Simulation summary

Within r²SCAN+rVV10, a neutral Se vacancy in 1T-SnSe2 (space group P-3m1) is found to have a total magnetic moment difference (cell with one vacancy minus perfect cell) of 0.00 μ_B. A neutral Fe vacancy in MnFe6Al (space group Cmmm) was studied in DFT-r2SCAN, where its total magnetic moment difference (cell with one vacancy minus perfect cell) equals -2.1 μ_B. A neutral O vacancy in SrCaPb2O6 (space group Pmn2_1) was studied in DFT-r2SCAN, where its total magnetic moment difference (cell with one vacancy minus perfect cell) equals 0.00 μ_B. Within DFT-PBEsol, a neutral O vacancy in RbBa7Sc4Nb4O24 (space group P-43m) is found to have a total magnetic moment difference (cell with one vacancy minus perfect cell) of 0.00 μ_B. A neutral Se vacancy in La12BiMg3Al5Se27 (space group P1) was studied in DFT-r2SCAN, where its total magnetic moment difference (cell with one vacancy minus perfect cell) equals 0.00 μ_B. A neutral N vacancy in NaHf2N3 (space group P-3m1) was studied in DFT-PBEsol, where its total magnetic moment difference (cell with one vacancy minus perfect cell) equals 0.00 μ_B. Within DFT-r2SCAN, a neutral N vacancy in CdGa35N36 (space group P3m1) is found to have a total magnetic moment difference (cell with one vacancy minus perfect cell) of -0.78 μ_B. Within DFT-r2SCAN, a neutral S vacancy in Li4Ca4Si2S5 (space group R-3m) is found to have a total magnetic moment difference (cell with one vacancy minus perfect cell) of 0.00 μ_B. Within DFT-r2SCAN, a neutral Cd vacancy in RbCdAs (space group P4/nmm) is found to have a total magnetic moment difference (cell with one vacancy minus perfect cell) of 0.00 μ_B. A neutral O vacancy in CaPbCdHfO6 (space group R3) was studied in DFT-r2SCAN, where its total magnetic moment difference (cell with one vacancy minus perfect cell) equals 0.00 μ_B. Within DFT-r2SCAN, a neutral O vacancy in Al2Te2O9 (space group R-3c) is found to have a total magnetic moment difference (cell with one vacancy minus perfect cell) of 0.00 μ_B. A neutral N vacancy in MgSc4HfN6 (space group C2/m) was studied in DFT-r2SCAN, where its total magnetic moment difference (cell with one vacancy minus perfect cell) equals 0.00 μ_B.